compound  space group  system  theory  remark  energy of substitution [eV]
tetragonal BaPdSiGe2  I4mm, tetragonal  indium on the germanium site, site fraction 1/10  HSE06  doubtful: it includes the strain energy of another functional's geometry  0.24
orthorhombic Sc3Ni4Ge4  Immm, orthorhombic  silicon on the germanium site (9-fold site), site fraction 1/12  r2SCAN+rVV10  -  -0.04
LaIrAl3  I4mm  Zr substituting for La, 1 in 5  r2SCAN  -  0.97
orthorhombic SrSnO3  Imma, orthorhombic  carbon on the oxygen site (3-fold site), site fraction 1/18  MACE-MPA-0 (machine-learned potential)  -  7.81
In6P2As3Sb  P1  Si substituting for P (site 1 of 2), 1 in 4  r2SCAN  -  1.51
Hf3Rh2CuGaAl2  Cm  Zn substituting for Al, 1 in 6  PET-MAD-S 1.6 (machine-learned potential)  -  0.51
thortveitite (Sc2Si2O7)  C2/m, monoclinic  iron on the scandium site, site fraction 1/8  r2SCAN+rVV10  -  6.18
trigonal InGa2AlSe4  P3m1, trigonal  mercury on the aluminum site (next to 1 In and 3 Se), site fraction 1/6  r2SCAN+rVV10  doubtful: it includes the strain energy of another functional's geometry  1.47